First-principles data

Task: estimate the r2SCAN shifted to the HSE06 gap result for SrAg2SnF8 [P2/m].
Answer: refractive index in the long-wavelength limit 1.56, ε_inf 2.42, refractive index at 589 nm 1.57, optical birefringence (λ → ∞) 0.016, Δn(589 nm) 0.015 and Abbe number Vd 51

Q: What does r2SCAN+U give for CaVF4 [I41md]?
A: The n-type DOS effective mass is 0.37 m₀, the 300 K effective density of conduction-band states NC is 5.6e+18 cm⁻³, the gap to the next-higher conduction band in the same spin channel is 1.03 eV, the absolute energy difference between the majority- and minority-spin conduction band edges is 0.36 eV, the hole mass is 32 m₀ and the m*_DOS,h is 20 m₀.

Q: What does r2SCAN+rVV10 give for C18H12CoN2S2 [P2_1/c]?
A: The ratio of bulk to shear moduli (K/G) is 2.46, the compressional wave velocity is 3.72 km s⁻¹, the transverse elastic wave velocity vt is 1.91 km s⁻¹, the average sound velocity is 2.14 km s⁻¹, the T_Debye is 298 K and the minimum lattice thermal conductivity κ_min is 0.92 W m⁻¹ K⁻¹.

Q: What does DFT (r2SCAN) give for MoRh4Pt4 [P1]?
A: The average partial charge on molybdenum by Bader partitioning is 1.21 e, the average partial charge on rhodium by Bader partitioning is 0.04 e and the average partial charge on platinum by Bader partitioning is -0.34 e.

Q: What does DFT (r2SCAN) give for Al1 C1 Ho3 [Pm-3m]?
A: The spectral position of the reflectivity minimum is 700 nm and the reflectance at the dip is 41 %.

Q: What does DFT (r2SCAN) give for As1 Pd5 Sn1 [P4/mmm]?
A: The minimum palladium–arsenic bond distance d_min is 2.51 angstrom and the minimum palladium–tin bond distance d_min is 2.85 angstrom.

Q: What does DFT (r2SCAN) give for FrPu2F8 [C2/m]?
A: The net magnetic moment μ is 0.8 μB per atom.

Task: estimate the hybrid DFT (HSE06) result for O6 Rb4 [P1].
Answer: computed Eg (one spin channel) 5.03 eV

Task: estimate the DFT (r2SCAN) result for TiVCo2 [P4/mmm].
Answer: modulus of rigidity (G) 92.0 GPa, E-modulus 237 GPa, ν 0.29, calculated density 7.09 g/cm3, hydrostatic bulk modulus 185 GPa and Ranganathan–Ostoja-Starzewski anisotropy index 0.02

Task: estimate the r2SCAN+U result for Co1 F6 Fr1 V1 [C2/m].
Answer: spontaneous magnetization 0.081 T

Q: What does hybrid DFT (HSE06) give for Co1 Fe3 Ni2 O24 P6 [R3]?
A: The computed band-gap energy is 0.0 eV.

Task: estimate the DFT (r2SCAN) result for Gd1 Pd1 Sn1 [Pnma].
Answer: logarithmic volume derivative of the magnetic moment 0.02 and hydrostatic bulk modulus 95.3 GPa

Task: estimate the DFT (r2SCAN) result for Ba1 Ge2 In1 Mg1 [I-4m2].
Answer: elastic stiffness constant C11 97.0 GPa, elastic stiffness constant C12 21.0 GPa, elastic stiffness constant C13 33.1 GPa, elastic stiffness constant C33 66.3 GPa, elastic stiffness constant C44 22.1 GPa and elastic stiffness constant C66 32.4 GPa

Task: estimate the DFT (r2SCAN) result for CuSeS [Pmn21].
Answer: Vzz(Cu) -1.09 ×10²¹ V/m², (Vxx − Vyy)/Vzz at the Cu site 0.25, modulus of the copper nuclear quadrupole coupling e²Qq/h 5.81 MHz, highest pure quadrupole resonance frequency of copper 2.93 MHz, Vzz(Se) 42.1 ×10²¹ V/m² and (Vxx − Vyy)/Vzz at the Se site 0.14

Task: estimate the r2SCAN+rVV10 result for Ag3 S4 Te1 [I-42m].
Answer: bare plasma frequency ωpl 1.85 eV, rms Fermi velocity ⟨v_F²⟩^(1/2) 2.79 ×10⁵ m/s, ρ·λ 40.3 ×10⁻¹⁶ Ω m², smallest intraband plasma frequency 1.25 eV, plasma frequency along the direction where it is highest 2.09 eV and ρλ product along the best axis 31.4 ×10⁻¹⁶ Ω m²

Task: estimate the r2SCAN+rVV10 shifted to the HSE06 gap result for C10H8Br4N2Pt [Pc].
Answer: energy at which direct absorption first reaches 1 per micrometre 3.11 eV, computed excess of the optical onset over the energy gap 0.08 eV, energy at which direct absorption first reaches 10 per micrometre 3.16 eV, direct optical absorption coefficient α at λ = 589 nm 0.00 per μm and ideal PCE at 0.5 μm absorber thickness (direct transitions only) 3.3 %